formula, case, functional, remark, quadrupole coupling eQVzz/h of ¹¹B [MHz], field-gradient asymmetry η, net spin on the atom (in its Voronoi cell) [electrons], net s spin on the atom (in its PAW sphere) [electrons], net p spin on the atom (in its PAW sphere) [electrons]
cubic BN, "vacancy-H pair (V_B–Hᵢ), charge +1, spin 3/2, about C3v symmetry, nucleus: B with 4 N at 1.53 to 1.57 Å, 1.53 Å from the atom with the most spin, mean of 3 alike", hybrid DFT (HSE06), a state with opposed spins is lower; not HSE06's ground state, 0.36, 0.02, -0.005, -0.005, -0.011